First-principles data

Crystal; Space group; Case; Theory; Remark; Result; experiment
orthorhombic hafnium carbodiimide; Pbcn; (001) slab; DFT-r2SCAN; -; valence band maximum below the vacuum level 6.31 eV; -
rhombohedral chromium germanium telluride; R-3; -; DFT-r2SCAN; -; theoretical band gap Eg 0.63 eV; band gap 0.6 eV (indirect, approximate)
cubic ScHfOs2; Fm-3m; (310) slab; DFT-r2SCAN; -; work function 3.73 eV; -
La2Ni3Ga5; Ibam; -; DFT-r2SCAN; the magnetic order is undecided; "maximum atomic magnetic moment μ_max 0.25 μ_B; magnetization 0.02 T; magnitude of the spin polarisation of the Fermi-level density of states 5 %; energy by which FM order is favored over the best competing order 0.0 meV per magnetic atom"; -
cubic In3TeS3; I-43m; (100) slab; DFT-r2SCAN; on (100), O next to In, H to Te; r2SCAN H2O(g) dissociative chemisorption barrier 0.65 eV; -
rhombohedral YIn3Se6; R3; -; DFT-r2SCAN; -; theoretical band gap Eg 0.82 eV; -
tetragonal ordered MgSe0.5S0.5; P-4m2; -; a fit to the RPA's screening (on r2SCAN's bands); -; inverse screening length μ 1.16 Å⁻¹; -
rhombohedral Sb3Te2; R-3m; -; r2SCAN+rVV10; -; theoretical band gap Eg 0.00 eV; -
tetragonal K2HgSnTe4; I-42m; neutral vacancy on the tellurium sublattice, Te-rich; r2SCAN+rVV10; -; defect formation enthalpy ΔHf 1.17 eV; -
orthorhombic Ca5LaGeSbN2; Pmmm; (010) slab; DFT-r2SCAN; -; surface formation energy 0.90 J/m2; -
B2 ScZn; Pm-3m; -; DFT-r2SCAN; -; lowest antisite pair formation energy 2.12 eV; -
monoclinic Cs4RhO5; P21/m; -; DFT-r2SCAN; -; average volume per atom 23.4 Å3/atom; -